crystal, system, theory, remark, harmonic wavenumber [cm-1]
Q³ α-cristobalite SiO2(101) surface (4.9 SiOH nm⁻²), "band of the Si-O stretch of O bonded to Hf and Si (mixed with the Hf-O stretch of O bonded to Hf and Si; one mode per cell) at the reacting site after the step O-Hf(C5H5)2Cl* + H2O → O-Hf(C5H5)2(OH)* + HCl (earlier: HfCp2Cl2 binds at O-H and loses Cl as HCl), 1.6 nm² cell", DFT-PBEsol, such values missed their lab check in r2SCAN+rVV10; another conformer than in r2SCAN+rVV10; the product may have lower forms, 1052